adsorbate-free Rh(111) surface, ordered monolayer of the alcohol C12H26O (R-OH → RO* + ½ H2, R = dodecyl) by optB88-vdW on rev-vdW-DF2 geometries (remark: not checked against measurements; a small difference, which magnifies errors) => energy change per molecule added on taking the packing density from 4.02 to 4.60 per nm² (negative if energy is released) -1.4 eV, energy change per molecule added on taking the packing density from 4.60 to 5.36 per nm² (negative if energy is released) -0.9 eV
out-diffusion of F at the CsCl-type RuSi(110) surface terminated by both Ru and Si, the most weakly bound atom of an adsorbed layer of 5.5 F atoms/nm² (4 per cell), with the others left on the surface, from its most stable site 2.15 to 4.3 Å deep to that on the surface by BEEF-vdW on rescaled rev-vdW-DF2 geometries (remark: not checked against measurements; a host atom moved far off its site; metastable, as a structure with a displaced host atom lies lower; a lower route may have been missed; the saddle leads to a state with a displaced host atom; the saddle leads to a state with another adatom moved; not the effective barrier, as the route passes a lower minimum that would trap the atom) => ETS − EIS without zero-point energy 0.27 eV
aqueous cleavage of the Si-Sb bond of SiF3-SbH2 (a cluster model of antimony-doped silicon) by HF, 3 extra explicit H2O, [etchant] = 1 M, associative pathway by r2SCAN-D4/SMD//B3LYP-D4 (remark: this method missed its lab check; the change with temperature is unreliable) => base-10 logarithm of the per-bond Eyring rate in s⁻¹ at 80 °C and an etchant concentration of 1 mol L⁻¹ 3.5
Cl/Si(001)-(2×1) with rebonded SB-type steps, reaction PH3(g) + Cl* → PH2* + HCl(g) (exchange with a surface group; the two bonds swap partners) at a surface Si atom that is rebonded to a step, 4.73 nm² slab cell by r2SCAN+rVV10 (remark: not checked against measurements; a higher saddle may lie on the way; the saddle covers only a later part of the step; the saddle covers only part of the step) => reverse barrier from the adsorbed products 0.10 eV
a-InZnO (In:Zn = 1:5), H atom (neighbours Zn at 1.85 Å (which has 4 O), In at 1.87 Å (4 O), In at 2.45 Å (3 O); nearest O at 2.57 and 2.58 Å) at an O vacancy holding one H (charge -1; as H on metal; the missing O was bonded to 2 In and 1 Zn; nearest metals In at 1.7 Å, Zn at 1.8 Å, In at 2.6 Å, Zn at 2.8 Å and In at 3.0 Å) by HSE06 on r2SCAN geometries (remark: such values missed their lab check, which had only other elements; a learned potential made the glass; it may ionize in a larger cell; metals trap two of the electrons, and in HSE06 such forms are almost never as stable as charge +1) => nuclear quadrupole coupling constant C_Q of ²H 0.049 MHz, η (EFG) 0.32
gas-phase protonolysis TS for AlH(CH3)F + HF → AlHF2 + CH4, singlet PES by ωB97X-D3(BJ) => unsigned imaginary frequency νi 536 cm⁻¹, Hirshfeld charge of the first reactant fragment -0.04 e
nickel monosilicide (NiSi) (Pnma), substitutional Al-Al pair on Si sites, MnP-type, supercell with 96 lattice sites, 2.72 Å apart after relaxation, sites 2.65 Å apart in the perfect lattice, 2 host neighbours in common by r2SCAN (remark: not checked against measurements) => binding energy Eb (positive values indicate an attractive interaction) -0.061 eV
homogeneous gas reaction in which AlH2Cl and SiH4 swap ligands to yield AlH3 and SiH3Cl by ωB97X-D3(BJ) => entropy of activation at 298 K and 1 bar (singlet pathway, from separated reactants) -130.2 J/(mol K), zero-point energy of the singlet transition state relative to the separated reactants 8.1 kJ mol⁻¹
rutile stannic oxide, N_O–Sb_Sn, charge +1, spin 1/2, about Cs symmetry, nucleus: N with 1 Sb at 2.07 Å and 2 Sn at 2.14 Å, part of the defect and with the most spin by PBEsol on HSE06 geometries => isotropic hyperfine parameter A_iso of ¹⁴N 23.0 MHz, nitrogen-14 anisotropic hyperfine parameter (A∥ − a)/2 36.8 MHz, e²Qq/h (¹⁴N) 3.09 MHz, N↑ − N↓ in the atom's Voronoi cell 0.828 electrons
the reactant complex of the gas-phase abstraction TiF4 + GeH3 → TiF3 + GeH3F, doublet by ωB97X-D3(BJ) => entropy relative to the separated reactants at 298 K and 1 bar -117.4 J/(mol K), length of the additional Ti-Ge bond between the two reactants 3.16 angstrom, Ti-Ge MBO (additional reactant–reactant bond) 0.25, Hirshfeld charge of the first reactant fragment -0.14 e, total spin population on the atoms of the first reactant 0.23
a-InGaO (In:Ga = 1:5), Ga atom (bonded to 5 O; 3.65 Å from the defect) at an O vacancy with two H 3.9 and 4.1 Å away (charge 0; as two H on metals; the missing O was bonded to 3 Ga; the metals nearest to the vacant site are Ga at 2.1 Å, Ga at 2.1 Å, Ga at 2.8 Å, Ga at 2.9 Å and Ga at 2.9 Å) by LAK on r2SCAN geometries (remark: such values missed their lab check; a learned potential made the glass; includes a lasting rearrangement of the glass; the sign means little, as η is near 1) => gallium-71 quadrupolar coupling C_Q -11.0 MHz
AlBrI2* → AlI2* + Br* on D0₂₃-ZrAl3(110), Al-terminated by optB88-vdW//rev-vdW-DF2 (remark: the same calculation in rev-vdW-DF2 missed its lab check) => barrier height from the adsorbed reactant to the transition state 0.02 eV, transition-state energy relative to the gas-phase reactant -2.50 eV